compound & space group & case & theory & remark & hole mass (harmonic mean over directions) [m_e] & experiment \\
\hline
orthorhombic TiO$_{2}$ & No. 62 & - & GFN1-xTB (tight binding) & doubtful: it relaxed to a cell whose proportions differ from the given one's by over 8% & 1.562 & TiO2 (anatase, I41/amd): hole mass = 0.8 m_e (298 K) \\
trigonal Al$_{3}$In$_{2}$BN$_{6}$ & No. 156 & same cell size and shape as Ga$_{2}$Al$_{3}$BN$_{6}$ & PBE & - & 0.941 & - \\